DFT results

compound  symmetry  system  method  result
PbMn2Br6  C2/m  sheet, 1 layer  rVV10  largest spin moment on one atom 4.521 μB
rhombohedral Al3 Hf2 Ir1  #166  neutral antisite aluminum on the hafnium sublattice (Al_Hf), 24-atom cell, from the pure elements  PBEsol  formation energy 1.20 eV